DFT results

Within SevenNet-l3i5 (machine-learned potential), ZrNb₂WC₄ (space group C2/m, No. 12) is found to have a bulk modulus K of 265 GPa. Ti4Ir2Si3Ge (space group Cm) was studied in PET-OMat-S (machine-learned potential), where its bulk modulus K equals 170 GPa.